First-principles data

compound	functional	result
β-AlₓIn₁₋ₓGaO₃ (x = 0.5)/β-(AlₓGa₁₋ₓ)₂O₃ (x = 0.125) heterostructure, pseudomorphic on β-Al₀.₂₅Ga₁.₇₅O₃(001)	a dielectric-dependent hybrid + spin-orbit coupling	conduction band offset ΔEc (positive if lower in β-Al₀.₅In₀.₅GaO₃) 0.269 eV; calculated Eg(β-Al₀.₅In₀.₅GaO₃) 4.823 eV; calculated Eg(β-Al₀.₂₅Ga₁.₇₅O₃) 5.297 eV
Si₁₋ₓGeₓ (x = 0.6875)/Si₁₋ₓGeₓ (x = 0.9375) heterostructure, pseudomorphic on Ge(001)	HSE06 + spin-orbit coupling	conduction band offset ΔEc (positive if lower in Si₀.₃₁₂₅Ge₀.₆₈₇₅) 0.155 eV; valence band offset ΔEv (positive if lower in Si₀.₀₆₂₅Ge₀.₉₃₇₅) -0.147 eV; calculated Eg(Si₀.₃₁₂₅Ge₀.₆₈₇₅) 0.753 eV; calculated Eg(Si₀.₀₆₂₅Ge₀.₉₃₇₅) 0.760 eV